KMgMnCl6 (C2/c), at 300 K; r2SCAN+U+rVV10; κL,a: 1.1 W m⁻¹ K⁻¹; phonon thermal conductivity along b: 0.90 W m⁻¹ K⁻¹; κL along c: 0.53 W m⁻¹ K⁻¹
Sc2(CN2)3 (R-3c); r2SCAN (remark: without LO-TO splitting); highest-frequency Γ mode without LO–TO splitting: 2275 1/cm
YbNiSi2 (Cmcm); r2SCAN; root-mean-square displacement of silicon atoms along a at 298 K: 0.087 Å; RMS atomic displacement (Si, b axis, 298 K): 0.072 Å; rms displacement of Si along c at 298 K: 0.073 Å
Ti2FeNiSb2 (R3m), holes; HSE06+SOC; maximum power factor per unit relaxation time (PF/τ) at 300 K: 28 ×10¹⁰ W/(m K² s); maximum power factor per unit relaxation time (PF/τ) at 600 K: 66 ×10¹⁰ W/(m K² s); maximum power factor per unit relaxation time (PF/τ) at 900 K: 82 ×10¹⁰ W/(m K² s)
C12H36Cl2MoP4 (I-42m); r2SCAN+rVV10; maximum phonon frequency: 3153 1/cm
Mg2P2Se6 (C2/m), T = 300 K; r2SCAN+rVV10; lattice thermal conductivity along the a axis within a single 100 nm grain: 4.4 W m⁻¹ K⁻¹; intragrain lattice thermal conductivity along b for a grain size of 100 nm: 4.2 W m⁻¹ K⁻¹; c-axis lattice thermal conductivity of a single 100 nm grain: 1.0 W m⁻¹ K⁻¹
briartite (Cu2FeGeS4), T = 600 K; r2SCAN; lattice component of thermal conductivity (κl): 4.1 W m⁻¹ K⁻¹; isotopically pure κph: 4.1 W m⁻¹ K⁻¹; lattice thermal conductivity at a grain size of 100 nm: 2.4 W m⁻¹ K⁻¹; lattice thermal diffusivity: 1.9 mm²/s; isochoric heat capacity Cv: 2.19 MJ/(m³ K); heat-capacity-weighted anharmonic linewidth (% of frequency): 5.3
Ho2O2(CN2) (P-3m1), holes; r2SCAN+SOC; Seebeck coefficient at 300 K and a carrier concentration of 1e+18 cm⁻³: 722 uV/K; Seebeck coefficient at 300 K and a carrier concentration of 1e+19 cm⁻³: 524 uV/K; Seebeck coefficient at 300 K and a carrier concentration of 1e+20 cm⁻³: 326 uV/K; Seebeck coefficient at 300 K and a carrier concentration of 1e+21 cm⁻³: 137 uV/K
Cd2Sn2AsP3 (C2), at 300 K; r2SCAN+rVV10; size of cubic forces relative to harmonic forces in per cent for classical thermal motion: 18; Γ_4ph as a percentage of Γ_total for heat-carrying phonons: 18; wave-like tunneling share of κL in percent: 0.00
Mg3GeTe4 (I-42m); r2SCAN (remark: signs depend on the cell's orientation); nonlinear optical coefficient d14: 4.85 pm/V
Na2PbP2O7 (P-1); r2SCAN; highest longitudinal-optic (LO) polar mode frequency: 1204 1/cm
CaCoN (P42/mmc); r2SCAN; net spin moment: 0.00 μB per atom